Calculated properties

Calculations on HfTaCN [P4/mmm] with DFT (PBEsol) yield a lowest ω$_{opt}$(Γ) (< 0 if imaginary) of 151.4 cm-1.